formula & symmetry & theory & remark & magnetic moment per atom [μ_B/atom] \\
\hline
Ba2GeSiP4 & I-4 & r²SCAN & - & 0.00 \\
Co$_2$MgO$_3$ & Cmmm, orthorhombic & r2SCAN+U & - & 0.00 \\
NiO$_6$Y$_3$ & Cmc2$_1$, orthorhombic & r2SCAN+U & - & 0.30 \\
Fe2AlC & P63/mmc & r²SCAN & - & 0.00 \\
FeO$_6$RhS & P2$_1$/m, monoclinic & r2SCAN+U+rVV10 & the magnetic order is undecided & 0.17 \\
Tc$_{2}$SBr$_{2}$Cl$_{4}$ & C2/m, monoclinic & r2SCAN+rVV10 & - & 0.00 \\
Bi$_6$NaZn & P3m1, trigonal & r²SCAN & - & 0.00 \\
Ba$_4$Mo$_2$O$_{12}$Tc & R$\bar{3}$m, rhombohedral & HSE06 & - & 0.00 \\
OsReCN3 & P21 & r²SCAN & - & 0.00 \\
Li$_3$Nb$_2$O$_6$ & R32, rhombohedral & r²SCAN & - & 0.09 \\
BaCNi & P$\bar{3}$m1, trigonal & r²SCAN & - & 0.00 \\
Co$_3$NiSn$_2$ & P$\bar{3}$, trigonal & r²SCAN & the magnetic order is undecided & 0.92 \\
BiLaO$_4$Zn & C2/c, monoclinic & r2SCAN+rVV10 & - & 0.00 \\
As2TeSe2 & P21/c & r2SCAN+D4 & - & 0.00 \\
KMoNbO$_6$Sr & Fddd, orthorhombic & r²SCAN & - & 0.00 \\
chalcopyrite CdSnAs2 & I-42d & r2SCAN+rVV10 & - & 0.00 \\
Ba$_3$O$_5$Zn$_2$ & Ccce, orthorhombic & r²SCAN & - & 0.00 \\
Fe$_{17}$Mg$_6$NO$_{31}$Zn & P1, triclinic & r²SCAN & - & 0.98 \\
β-Cr$_2$O$_7$P$_2$ & - & r2SCAN+U & - & 0.00 \\
Ga2B & P1 & r²SCAN & - & 0.00 \\
CuO$_6$W$_2$ & Immm, orthorhombic & r2SCAN+rVV10 & - & 0.00 \\
NiPtS$_2$ & Pmna, orthorhombic & HSE06 & - & 0.00 \\
Ca$_4$O$_2$Si & Amm2, orthorhombic & r²SCAN & - & 0.00 \\
Ti$_{5}$Fe$_{5}$KF$_{36}$ & P2/m, monoclinic & r2SCAN+U & the magnetic order is undecided & 0.11 \\
MoS$_8$Ta$_3$ & Cm, monoclinic & rev-vdW-DF2 & - & 0.00 \\
monoclinic Cu2GeS3 & Cc & r²SCAN & - & 0.00 \\
As$_2$HfNi & R$\bar{3}$m, rhombohedral & r2SCAN+rVV10 & - & 0.00 \\
Be7Ni8Cr14Sn2O40 & Pm & r²SCAN & - & 0.20 \\
Ni$_2$Si$_2$YZr & P6$_3$/mmc, hexagonal & r²SCAN & - & 0.00 \\
Ga$_4$Mo & Cmmm, orthorhombic & r²SCAN & the magnetic order is undecided & 0.00 \\
V2MoO5 & Cc & r2SCAN+U & - & 0.12 \\
CrHfSn$_2$ & Cmmm, orthorhombic & r²SCAN & - & 0.00 \\